| Compound | Symmetry | System | Functional | Result | measured |
|---|---|---|---|---|---|
| WMoS3Se | P3m1 | - | DFT (LDA) | volume 17.6 Å³/atom | - |
| LiNbO3-type magnesium metasilicate | - | uniaxial strain ε = +1.5% along [0001] | DFT-PBE | lattice constant a 4.866 Å; lattice constant c 12.76 Å; density 3.824 g/cm³; mean distance to the nearest neighbour 1.820 Å; shortest distance from Mg to its first shell of neighbours 2.017 Å; longest distance from Mg to its first shell of neighbours 2.130 Å | unstrained MgSiO3 (enstatite, orthorhombic, Pbca): density = 3.21 g/cm³ |
| CO2 | P42/mnm | - | DFT-PBEsol | computed band gap 0.40 eV | - |
| BeO | P42/mnm | -2% biaxial strain in the (001) plane | PET-OMat-S (machine-learned potential) | energy relative to the unstrained cell 7.391 meV/atom; mean in-plane stress, positive in tension -8.098 GPa | - |